DFT results

## O-vacancy–H complex near the interface of HfO2 on SiO2 on Si(001), a-SiO2 region, 0.1 Å from interface 1 (top face of Si(001) facing SiO2)
TASK results
remark: one site in one model; shallow levels aren't counted
energetically favored charge state with EF at the VBM of silicon: 1 e
stable charge state at the Si CBM: -1 e